crystal & case & method & remark & activation energy of permeability (peak of the lowest-barrier path across the glass, gas-phase reference) [eV] & diffusion energy barrier ΔE_diff (top of the easiest pathway through the glass, with the lowest-energy site as zero) [eV] \\
\hline
SiO2 (amorphous, ordinary density, from bond switching) & one He atom, diffusion bottleneck of a single cell, in an Si8O8 ring, centered 2.12 Å from the closest atom of the guest-free glass, closest contact d(He–O) = 2.34 Å & PBE0-D3(BJ) on r2SCAN+rVV10 geometries & the same calculation in r2SCAN+rVV10 missed its lab check on average over such films; the glass is a bond-switching model & 0.20 & 0.25 \\